First-principles data

β-Ga2O3, Cr incorporated on the Ga sublattice (Cr_Ga), charge 0, spin 3/2, on the Ga site with 6 O at a mean 2.00 Å, about Cs symmetry, nucleus: Cr with 6 O at 1.96 to 2.04 Å, part of the defect and with the most spin | HSE06 (remark: transition-metal guests' couplings missed their lab check; the orbital term is left out, and may be large) | smallest-magnitude principal value of the ⁵³Cr hyperfine tensor: 28.5 MHz | intermediate-magnitude principal value of the ⁵³Cr hyperfine tensor: 30.4 MHz | largest-magnitude principal HFCC Aii(⁵³Cr): 31.8 MHz | core-polarization contribution to the ⁵³Cr isotropic hyperfine constant: 55.4 MHz